[rev-vdW-DF2//r²SCAN+rVV10] clean a-HfO2, etch step (*Br)2(*O)2HfBr2 → the surface without it + HfBr4(g) (HfBr4 leaving; once the site has reacted with 4 HBr), 1.19 nm² supercell (remark: not checked against measurements; one patch of a glass that a learned potential made; other bonds change too): reaction energy (to the separated products) = 1.81 eV, desorption energy of the gaseous product = 1.61 eV
[PBEsol on r²SCAN+rVV10 geometries] short-circuited metal-insulator-metal stack of Mo(110), tetragonal P42/nmc ZrO2(100) and Mo(110), 8 cation planes thick, clamped to the polar phase's lattice, pseudocubic indices, fourfold axis in the plane along the polar phase's long axis, bcc Mo strained to fit the film, abrupt single-domain model (remark: the same calculation in HSE06 missed its lab check): electron barrier (mean of both interfaces) = 0.68 eV, hole barrier (mean of both interfaces) = 3.36 eV
[ωB97M-V//ωB97X-D3(BJ)] gaseous ZnEtI, name: ethyliodozinc (remark: not checked against measurements; probably a little low, as the bonds to iodine come out too short): anion vertical detachment energy = 1.41 eV
[r²SCAN+rVV10] O-covered Ir(111) (0.25 ML, fcc sites, 2×2), C atom (bonded to H and 2 C, and to O of the surface) of intact adsorbed benzene, surface concentration Γ = 0.98 nm⁻² (remark: a bond of the surface opens): bond length C-H = 1.11 Å, bond length C-C = 1.51 Å, bond length C-O (to the surface) = 1.40 Å, height above the adsorbate-free surface's top heavy atom = 1.4 Å
[scalar-relativistic CCSD(T)] B–Pb pair (neutral atoms, isolated), lowest-energy electronic solution found, vs. two non-interacting atoms (remark: not checked against measurements; lacks spin-orbit coupling, which matters here): interaction energy (1.4 Å apart) = 9.090 eV, interaction energy (1.5 Å apart) = 5.077 eV, interaction energy (1.6 Å apart) = 2.396 eV, interaction energy (1.8 Å apart) = -0.449 eV, interaction energy (2 Å apart) = -1.851 eV
[r²SCAN-D4//ωB97X-D3(BJ)] gas-phase protolysis Pt(acac)2 + HCOOH → Pt(HCOO)(acac) + Hacac, Hacac: acetylacetone (enol), acac: acetylacetonate (remark: the same calculation in ωB97M-V missed its lab check on transition metals' reaction enthalpies): reaction enthalpy at 298 K = 58.6 kJ/mol
[r²SCAN+rVV10] free-standing ZrO2 slab (parent phase: monoclinic P21/c, orientation: (110), cation layers: 8), 2 N substituted for 3 O, 1× per 39 Å² surface cell on each side (remark: not checked against measurements): effective coordination number in cation layer 1 (counted from the surface, mean of both faces) = 4.8, effective coordination number in cation layer 2 (counted from the surface, mean of both faces) = 5.9, effective coordination number in cation layer 3 (counted from the surface, mean of both faces) = 6.8, effective coordination number in cation layer 4 (counted from the surface, mean of both faces) = 6.6
[rev-vdW-DF2//r²SCAN+rVV10] Si0.5Ge0.5(100)-(2×1), with one H on each dimer atom, Ge2H6 adsorbed, 1.22 nm² cell (remark: not checked against measurements; one random arrangement of the alloy): molecular adsorption energy (negative if bound) = -0.34 eV